Calculated properties

compound & symmetry & functional & number of electrons in occupied 3d states per Cu atom & Cu 3d-band center vs. E$_{F}$ (occupied states) [eV] & number of electrons in occupied 5s states per Sb atom & Sb 5s-band center vs. E$_{F}$ (occupied states) [eV] & number of electrons in occupied 5p states per Sb atom & Sb 5p-band center vs. E$_{F}$ (occupied states) [eV] \\
\hline
SrCu$_{3}$Sb$_{2}$ & C2/m & DFT (r2SCAN) & 9.8 & -3.16 & 1.7 & -9.81 & 4.3 & -3.20 \\